a-InGaZnO4, Ga atom (bonded to 4 O; 3.95 Å from the defect) at an O vacancy holding one H (charge +1; as H on metal; the missing O was bonded to 2 In, 1 Ga and 1 Zn; nearest metals Ga at 2.0 Å, In at 2.3 Å, Zn at 2.3 Å, In at 2.4 Å and Zn at 3.3 Å) | DFT (r2SCAN) (remark: such values missed their lab check; a learned potential made the glass) | ⁷¹Ga C_Q: -18.1 MHz | asymmetry parameter η of the electric field gradient tensor: 0.72